| compound | symmetry | case | functional | remark | result |
|---|---|---|---|---|---|
| O vacancy near the monoclinic-HfO<sub>2</sub>(001)/amorphous-SiO<sub>2</sub> interface | - | layer: amorphous SiO<sub>2</sub>, distance from interface 2: 4.6 Å, bonded atoms: 2 Si | TASK | one site in one model; not converged with the cell's size; the same calculation in HSE06 missed its lab check | U_eff = E(q+1) + E(q−1) − 2E(q) at q = +1 -1.57 eV |
| N1 Ta2 | #162 | Ru hopping between interstitial positions | RPBE on r²SCAN geometries | not checked against measurements; a lower, disordered structure isn't counted | barrier to migration parallel to the (001) plane 0.66 eV; migration barrier in all three dimensions 1.37 eV; E<sub>sol</sub> of Ru at the highest saddle point (μ_Ru = E<sub>bulk</sub>) 7.17 eV |
| isolated Cr⁰–Co⁰ atom pair | - | lowest electronic state found, relative to the separated-atom limit | scalar-relativistic r²SCAN | not checked against measurements; r2SCAN's free Co atom has a configuration that isn't the lowest in CCSD(T) | interatomic potential at 1.4 Å 5.059 eV; interatomic potential at 1.5 Å 2.653 eV; interatomic potential at 1.6 Å 1.325 eV; interatomic potential at 1.8 Å -0.064 eV; interatomic potential at 2 Å -0.919 eV |
| the gas-phase dissociative ionization e⁻ + RhBr(CO)2 → Rh(CO)2⁺ + Br + 2 e⁻ | - | - | ωB97M-V//ωB97X-D3(BJ) | not checked against measurements; a ground state's spin is unsure | E<sub>th</sub> (thermochemical, 0 K) 10.75 eV |